Task: estimate the rev-vdW-DF2 result for substitutional H at a lattice site 4.0 Å below the ferromagnetic Co(0001) surface (H sits at the side of the vacancy, whose formation is included).
Answer: z(H) − z(top atoms of clean surface) -4.22 Å, off-centre displacement of the hydrogen atom 1.08 Å, distance from the hydrogen atom to its nearest cobalt neighbor 1.69 Å, net charge on hydrogen (Bader partitioning) -0.19 e, change in slab magnetic moment -1.9 μB and maximum displacement of the host atoms 0.05 Å